spinel ZnFe2O4 [#227]
functional: r²SCAN+rVV10
E_f: -1.69 eV atom⁻¹
measured: formation enthalpy = -281.7 kcal/mol (298 K)